DFT results

wurtzite AlN, Si replacing Al neighboring Li replacing Al, charge 0, spin 1/2, about C1 symmetry, nucleus: N with 4 Al at 1.89 to 1.91 Å, 2.89 Å from the atom with the most spin by r2SCAN on HSE06 geometries → quadrupole coupling eQVzz/h of ¹⁴N 0.21 MHz, net spin on the atom (in its Voronoi cell) 0.045 electrons
wurtzite GaN, F replacing N neighboring B replacing Ga, charge +1, spin 1/2, about C1 symmetry, nucleus: N with 4 Ga at 1.93 to 1.96 Å, 1.96 Å from the atom with the most spin by r2SCAN on HSE06 geometries (remark: this charge is never the stable one) → quadrupole coupling eQVzz/h of ¹⁴N 0.44 MHz, net spin on the atom (in its Voronoi cell) 0.075 electrons
m-ZrO$_{2}$, Y replacing Zr neighboring N replacing O, charge +3, spin 1/2, on the O site with 3 Zr at a mean 2.09 Å, about C1 symmetry, nucleus: N with 2 O at 1.34 to 1.36 Å and 2 Zr at 2.42 to 2.62 Å, part of the defect and with the most spin by r2SCAN on HSE06 geometries → quadrupole coupling eQVzz/h of ¹⁴N 4.96 MHz, net spin on the atom (in its Voronoi cell) 0.628 electrons
β-Si3N4 [P63/m], Hf on Si's site next to O on N's site, charge 0, spin 1/2, on the N site with 3 Si at a mean 1.73 Å, about Cs symmetry, nucleus: N with 3 Si at 1.73 to 1.75 Å, 3.21 Å from the atom with the most spin by r2SCAN on HSE06 geometries (remark: this charge is never the stable one) → quadrupole coupling eQVzz/h of ¹⁴N -2.10 MHz, net spin on the atom (in its Voronoi cell) 0.047 electrons